Computed values

When calcium gallium tin hydride (CaGaSnH) (P3m1, no. 156) is calculated with r2SCAN shifted to the HSE06 gap, the refractive index perpendicular to the c axis at 589 nm is 5.26 and the real part of the refractive index for E ∥ c at 589 nm is 4.18. When C12H12Cl4N2O2U (P-1, no. 2) is calculated with r2SCAN+rVV10 shifted to the HSE06 gap, the refractive index (589 nm, 38° from c) is 1.68, the refractive index for 589 nm light polarised at an angle of 32° to the b-axis is 1.94 and the refractive index at 589 nm in a direction 32° from the a axis is 2.34. When silver bismuth titanium sulfide (Ag3Bi3TiS8) (R-3m, no. 166) is calculated with r2SCAN shifted to the HSE06 gap, the refractive index perpendicular to the c axis at 589 nm is 3.57 and the real part of the refractive index for E ∥ c at 589 nm is 3.88. We ran r2SCAN+rVV10 shifted to the HSE06 gap on Cs2Rb5O2Cl3 (I4/mmm) and found that its refractive index perpendicular to the c axis at 589 nm is 1.65 and its real part of the refractive index for E ∥ c at 589 nm is 1.76. We ran r2SCAN shifted to the HSE06 gap on AuCm3O6 (P-1, no. 2) and found that its refractive index at 589 nm in a direction 41° from the a axis is 2.16, its refractive index (589 nm, 33° from c) is 2.42 and its refractive index for 589 nm light polarised at an angle of 19° to the b-axis is 2.53. We ran r2SCAN+rVV10 shifted to the HSE06 gap on rubidium silver telluride (RbAgTe) (P63/mmc, no. 194) and found that its refractive index perpendicular to the c axis at 589 nm is 3.09 and its real part of the refractive index for E ∥ c at 589 nm is 2.20. When GeTe2F12 (Pnnm, no. 58) is calculated with r2SCAN shifted to the HSE06 gap, the real part of the refractive index for E ∥ a at 589 nm is 1.48, the b-axis refractive index at 589 nm is 1.54 and the real part of the refractive index for E ∥ c at 589 nm is 1.55. We ran r2SCAN shifted to the HSE06 gap on Ac2O2(CN2) (P-3m1, no. 164) and found that its refractive index perpendicular to the c axis at 589 nm is 1.85 and its real part of the refractive index for E ∥ c at 589 nm is 2.15. We ran r2SCAN+rVV10 shifted to the HSE06 gap on C14H20CoN8O8 (P-1, no. 2) and found that its refractive index (589 nm, 40° from c) is 1.56, its refractive index at 589 nm in a direction 27° from the a axis is 1.76 and its refractive index for 589 nm light polarised at an angle of 45° to the b-axis is 2.03. When C12H14N8S2 (C2/c, no. 15) is calculated with r2SCAN+rVV10 shifted to the HSE06 gap, the RI (589 nm, ⊥ bc plane) is 1.72, the b-axis refractive index at 589 nm is 1.89 and the real part of the refractive index for E ∥ c at 589 nm is 1.89. When lanthanum chromium sulfide (La3CrS6) (Pnnm, no. 58) is calculated with r2SCAN shifted to the HSE06 gap, the real part of the refractive index for E ∥ a at 589 nm is 3.06, the b-axis refractive index at 589 nm is 3.04 and the real part of the refractive index for E ∥ c at 589 nm is 3.27. We ran r2SCAN+rVV10 shifted to the HSE06 gap on Zn(H2SO4)2(HSO4)2 (P21/c, no. 14) and found that its refractive index (589 nm, 47° from c) is 1.55, its b-axis refractive index at 589 nm is 1.60 and its refractive index at 589 nm in a direction 33° from the a axis is 1.61.